First-principles data

- AgPt2Mo (space group P4/mmm): r2SCAN 400–700 nm absorption cross section per volume of a sphere in water in the small-particle limit 12 μm²/μm³, 700–1350 nm absorption cross section per volume of a sphere in water in the small-particle limit 3.5 μm²/μm³
- NaIBr4 (space group C2/c): r²SCAN+rVV10 DOS effective mass m*_DOS (holes) 11 mₑ, VB effective density of states at room temperature 9.8e+20 cm⁻³, energy separation ΔE to the next valence band 0.00 eV
- C5H4Cl2Cu3N3 (space group P21/m): r²SCAN+rVV10 calculated density 2.97 g/cc
- Cs2GeI2Br4 (space group I4/mmm): HSE06 theoretical band gap Eg 0.92 eV
- KSeBr3 (space group P21/m): HSE06 theoretical band gap Eg 2.77 eV
- Sn5Rh3Y2 (space group Cmc21): r2SCAN product of resistivity and electron mean free path along the least favourable axis 97.3 ×10⁻¹⁶ Ω m²
- ZrY3Sb5 (space group P63/mcm): r²SCAN+rVV10 EFG Vzz (Y) -1.72 ×10²¹ V/m², Y-site field-gradient asymmetry parameter 0.75, EFG Vzz (Zr) -7.38 ×10²¹ V/m², Zr-site field-gradient asymmetry parameter 0.00, abs(CQ) for Zr 31.4 MHz, max. NQR freq. (Zr) 9.42 MHz
- ScBi3O6 (space group R-3): r2SCAN EFG Vzz (Bi) -34.2 ×10²¹ V/m², Bi-site field-gradient asymmetry parameter 0.96, abs(CQ) for Bi 349 MHz, max. NQR freq. (Bi) 53.5 MHz